DFT results

CdTe in F4̄3m, under (001)[100] shear, all other stress components relaxed; DFT-r2SCAN; relative change in shear-plane spacing at 21% shear strain: 4.4 %; relative change in shear-plane spacing at 24.5% shear strain: 6.3 %; relative change in shear-plane spacing at 25.8% shear strain: 7.2 %; relative change in shear-plane spacing at 26.5% shear strain: 8.3 %; relative change in shear-plane spacing at 26.9% shear strain: 8.9 %; relative change in shear-plane spacing at 27.4% shear strain: 10.3 %
HfS₂ in P3̄m1, 1T, shear along [1̄100] on (0001), with the other stress components fully relaxed; r2SCAN+rVV10 (remark: the indices depend on the axes' setting, which may be turned 180° about c from the usual one); relative change in shear-plane spacing at 17.5% shear strain: 5.5 %